Simulation summary

DFT-HSE06 run on MgTaRuPt [F-43m] finished: average DOS within approximately ±0.2 eV of the Fermi level = 0.615 states/eV per atom, mean Fermi speed = 4.530 10⁵ m/s
r2SCAN+D3(BJ) run on I6VZr [P-31m, no. 162] finished: unit-cell edge length a = 7.209 Å, cell parameter along the c axis = 6.744 Å, crystallographic density D_x = 4.944 g cm⁻³, mean nearest-neighbour distance = 2.836 Å
r2SCAN+rVV10 run on TaAg5 [C2/m] finished: enthalpy of formation = 0.2 eV/atom
HLE17 run on Au3Ni4Si [P4/mmm], at 9 GPa finished: calculated bandgap energy = 0.0 eV
DFT-HSE06 run on C6CsCu3K2 [C2/m, no. 12] finished: enthalpy of formation = 0.2 eV/atom
DFT-r2SCAN run on CuIrNb2Ti2 [P4/mmm, no. 123], lattice parameters set to Zr2Ti2IrCu values finished: average DOS within approximately ±0.2 eV of the Fermi level = 1.063 states/eV per atom
DFT-PBEsol run on GeMg2Te4 [I-42m, no. 121] finished: calculated min. direct gap = 1.298 eV
DFT-HSE06 run on Sb4Te3 [R-3m], -4.5% uniaxial strain along [11-20], other dimensions held finished: elastic strain energy = 18.13 meV/atom, σ_uniaxial (tensile > 0) = -4.134 GPa
revTPSS run on ε-Bi2O3 [Pccn], +1% uniaxial strain along [100] finished: calculated bandgap energy = 2.3 eV; vs experimental value: Bi2O3 (phase not stated): band gap = 2.8 eV (n-type electrode)
SevenNet-l3i5 (machine-learned potential) run on Sr2CuWO6 [C2/m] finished: bulk modulus K = 98 GPa
PET-OMAD-S (machine-learned potential) run on Sc2TeSe [P4/mmm] finished: elastic modulus C44 = 19.37 GPa, Poisson's ratio (Voigt–Reuss–Hill average) = 0.297, speed of sound (longitudinal, polycrystalline) = 4.834 km s⁻¹, polycrystalline shear wave velocity = 2.597 km s⁻¹, Debye temperature derived from elastic moduli = 307.5 K
DFT (LDA) run on BrCN [R3m, no. 160] finished: electron effective mass = 1.12 m_e
PET-MAD-S 1.6+D3(BJ) (machine-learned potential) run on BrCa3Cl2Sb [P4/mmm, no. 123] finished: elastic modulus C44 = 17.76 GPa, Poisson's ratio (Voigt–Reuss–Hill average) = 0.214, speed of sound (longitudinal, polycrystalline) = 4.635 km s⁻¹, polycrystalline shear wave velocity = 2.796 km s⁻¹, Debye temperature derived from elastic moduli = 295.6 K
mBEEF run on Co3Ni4 [C2/m, no. 12] finished: calculated bandgap energy = 0.0 eV
SevenNet-l3i5 (machine-learned potential) run on Ni3Ta2 [P4/nmm, no. 129], +1% (001) biaxial strain finished: elastic strain energy = 1.606 meV/atom, mean in-plane stress (negative in compression) = 1.878 GPa
DFT-HSE06 run on BaHMgN [P6_3mc, no. 186] finished: calculated bandgap energy = 2.8 eV